First-principles data

Q: What does r²SCAN give for the (201) face of lanthanum titanium oxide La₂Ti₃O₉ (#8)?
A: The surface energy σ is 1.14 J/m².

Task: estimate the r2SCAN+rVV10 result for the (100) surface of Cu2SiSe2S (Cmc21).
Answer: surface energy σ 0.32 J/m²

Q: What does r²SCAN give for the tantalum iridium germanide Ta₃Ir₁₂Ge₂ (#11)?
A: The net magnetization is 0.00 μB/atom.

Q: What does r²SCAN give for Ti₂CoAl₃ intermetallic (#115)?
A: The bulk modulus B_0 is 125 GPa.

Q: What does r²SCAN give for Li4Sr4Ga3AlN8 (Pm)?
A: The mass per unit volume is 4.69 g/cm^3, the E_compound − E_competing phases is -5 meV/atom and the crystal binding energy relative to isolated atoms is 4.04 eV per atom.

Q: What does HSE06, as a correction to r2SCAN+rVV10 give for the (010) face of cesium magnesium gallium telluride CsMgGaTe₃ (#63)?
A: The ionization energy (HSE06) is 2.77 eV and the electron affinity (EA) from the HSE06 hybrid functional is 1.55 eV.

Q: What does r2SCAN+U+rVV10 give for Cu5Al5GeO12 (P2/m)?
A: The mass per unit volume is 5.02 g/cm^3 and the E_compound − E_competing phases is 33 meV/atom.

Q: What does r²SCAN give for V₅Ni₂Ru intermetallic (#115)?
A: The average energy of a set of vacancies is 2.61 eV.

Task: estimate the r²SCAN result for the praseodymium neodymium germanide Pr₃Nd₂Ge₃ (#193).
Answer: ΔH_f -0.81 eV per atom

Task: estimate the HSEsol result for the magnesium zinc beryllium telluride MgZnBeTe₃ (#1).
Answer: ΔH_f -0.67 eV per atom

Task: estimate the r2SCAN+rVV10 result for the (001) surface of Ga3Te2S (Cmcm).
Answer: ionization potential 5.44 eV

Q: What does r²SCAN give for Ca2MnTiO6 (P21/c)?
A: The average volume per atom is 10.7 A^3/atom.